Computed values

Within PBE, trigonal silver chloroplatinate (Ag₂PtCl₆) (P3̄1m, #162) is found to have a formation energy of -0.5 eV per atom. Measurements on Ag2PtCl6 (Fm-3m) find a formation enthalpy of -527 kJ/mol (single crystal, 298 K).